First-principles data

- BaSm2PtO5 (P4/mbm), Sm-on-Pt antisite defect, Δμ at the growth limit of lowest defect ΔH_f: r²SCAN with HSE06 band edges formation energy with Fermi level at valence band top (charge +1) 1.21 eV, formation energy with Fermi level at valence band top (charge 0) 3.91 eV, formation energy with Fermi level at valence band top (charge -1) 7.16 eV
- tetragonal As2O5, Cu interstitial: r²SCAN with HSE06 band edges (remark: further charges may be stable) emission width at 300 K (electron capture at charge +2) 0.55 eV
- ZrP2S6 (P42/m), Cl on S's site, site 8k at 0.21 0.31 0.18, in the growth that favours it most: r²SCAN with HSE06 band edges formation energy with Fermi level at valence band top (charge +1) -0.25 eV, formation energy with Fermi level at valence band top (charge -1) 3.07 eV
- alpha-Al2O3 (R-3c), C–Zr defect pair (C_Al–Zr_Al): HSE06 (remark: C_Al–Zr_Al(-2) has rearranged away from the named sites; the host may rearrange around C_Al–Zr_Al(-2); C_Al–Zr_Al(-3) has rearranged away from the named sites; the host may rearrange around C_Al–Zr_Al(-3)) transition level above valence band (-2/-3) 5.89 eV, transition level below conduction band (-2/-3) 2.21 eV
- Tb3CuSnS7 (P63), Ni on Sn's site, in the growth that favours it most: r²SCAN with HSE06 band edges (remark: further charges may be stable) formation energy with Fermi level at valence band top (charge +2) 2.77 eV, formation energy with Fermi level at valence band top (charge 0) 2.74 eV, formation energy with Fermi level at valence band top (charge -1) 3.08 eV, formation energy with Fermi level at valence band top (charge -2) 4.27 eV, formation energy with Fermi level at valence band top (charge -3) 6.77 eV, formation energy with Fermi level at valence band top (charge -4) 9.03 eV
- Sr6Ni5O15(11-20) (R32), terminated by 2 Sr, with SrO2 beneath, from the bulk band edges: r²SCAN+U ionization potential 3.43 eV
- AgIn0.367Al0.633O2 (R-3m), random alloy: r²SCAN mean nearest neighbour distances (In–O) 2.15 Å, mean nearest neighbour distances (Al–O) 1.94 Å
- SiC, S interstitial migration, 3C, q = 0: RPA+ on r²SCAN's orbitals (remark: r2SCAN's barrier changed by +0.32 eV from the smaller supercell to the larger, so it may not be converged in the cell's size; this method missed its lab check) migration barrier (in all three dimensions) 1.40 eV
- calcite-type ScBO3 (R-3c), O vacancy: DD-RSH-CAM (remark: further charges may be stable) transition level above valence band (-1/-2) 7.67 eV, transition level below conduction band (-1/-2) 0.72 eV
- Ge5AsTe4 (I4/mmm), (103) surface, ending in half a plane of Ge over Te and Ge: r²SCAN+rVV10 tensile surface stress averaged over directions 1.1 N/m
- Ti4TaN4(1 1 0) (I4/m), Ta-terminated, with TiN beneath and, on the other side, TiN-terminated, with TiN and TiN beneath: r²SCAN mean surface energy 2.76 J/m², mean tensile surface stress averaged over directions 2.0 N/m
- BiPtTe (P3m1): r²SCAN+rVV10 nearest neighbours (Pt–Te) 2.69 Å, nearest neighbours (Bi–Pt) 2.77 Å
- Mn2FeAl3(1 0 0) (P4/mmm), Mn2Fe-terminated, with 3 Al beneath and, on the other side, terminated by 3 Al, with Mn2Fe beneath: r²SCAN mean surface energy 2.00 J/m², mean tensile surface stress averaged over directions 0.8 N/m
- Cd3BeTe4(1 0 2) (I-42m), Te-terminated, with Cd3BeTe2 beneath, from the bulk band edges: HSE06 ionization potential 5.72 eV
- Ba2YCu4O8 (Cmmm), (110) surface, ending in CuO over O: r²SCAN tensile surface stress averaged over directions 2.4 N/m
- CaSnCl4 (C2/m): r²SCAN+rVV10 layer ionisation energy 6.91 eV, layer electron affinity 3.48 eV, layer thickness between outermost nuclei 2.95 Å, layer strain when freed -0.3 %, layer spacing in the crystal 5.72 Å, shortest contact between layers 3.65 Å